First-principles data

When LiNbO3-type MgGeO<sub>3</sub> is calculated with G₀W₀@r²SCAN (with r²SCAN's spin-orbit coupling added), the minimum vertical band gap from one-shot GW with spin-orbit coupling is 5.67 eV and the calculated G0W0+SOC direct–fundamental gap difference is 0.08 eV.

We ran hybrid DFT (HSE06) on monoclinic Mg<sub>2</sub>ZnV<sub>2</sub>O<sub>8</sub> (P2<sub>1</sub>) and found that its calculated E<sub>g</sub> is 5.25 eV.

When hexagonal SiTe<sub>2</sub> (P6<sub>3</sub>/mmc) is calculated with r²SCAN+rVV10, harmonic, the min ω<sub>opt</sub>(Γ) (r2SCAN, < 0 if imaginary) is -76 1/cm, the highest q = 0 phonon frequency from the analytic part of the r2SCAN dynamical matrix is 266 1/cm, the r2SCAN frequency of the softest cell-doubling mode (imaginary shown as negative) is -33 1/cm, the wavenumber of the largest-magnitude imaginary phonon at the r2SCAN level including dispersion interactions (negative by convention, 0 if none) is -76 1/cm and the max. phonon freq. (r2SCAN) is 266 1/cm.

We ran r²SCAN+rVV10 on trigonal GeSbTe (P-3m1) and found that its principal plasma energy ratio ħω_p,mid/ħω_p,max is 1, its solar absorptance of a flat surface is 41 %, its visible light transmittance of a film 10 nm thick is 12 %, its −ε<sub>1</sub>/ε<sub>2</sub> at 633 nm is 0.00, its reflectance (633 nm) is 60 % and its polarised reflectance contrast ΔR at 633 nm is 9 points.